Within RPBE//rev-vdW-DF2, the reaction Ru(Me-amd)2(CO)2* → Ru(Me-amd)(CO)2* + Me-amd* on Ru(0001) precovered with 5.0 H per nm² (1.59 nm² cell, Me-amd: N,N'-dimethylacetamidinate) (remark: the search may have missed a lower arrangement of the layer; DFT didn't follow the whole path; the clean surface's value is doubtful) is found to have a TS energy shift, covered minus clean surface, gas-referenced of 0.11 eV. Within optB88-vdW//rev-vdW-DF2, MoF* dissociation to Mo* and F* on Mo(110) at a preadsorbed C coverage of 8.9 nm⁻² (1.12 nm² of surface per periodic cell) (remark: the same calculation in rev-vdW-DF2 missed its lab check on clean surfaces' barriers; the layer has a lower arrangement that the search missed; the barrier may be too high, as the path starts above the reactants' lowest state; the surface itself rearranges; the layer rearranges into a higher form than its reference, and a lower one may exist; may include a further rebuilding of the surface; the barrier may be too low, as DFT didn't follow the whole path) is found to have a TS energy shift, covered minus clean surface, gas-referenced of -0.83 eV. Within optB88-vdW//rev-vdW-DF2, the reaction RhCp(CO)2* → Rh(CO)2* + (Cp)* on Rh(111) precovered with 1.9 (Cp) per nm² (1.57 nm² of surface per periodic cell) (remark: the same calculation in rev-vdW-DF2 missed its lab check on clean surfaces' barriers; DFT didn't follow the whole path; the clean surface's value is doubtful; it binds differently on the clean surface) is found to have a TS energy shift, covered minus clean surface, gas-referenced of 0.56 eV.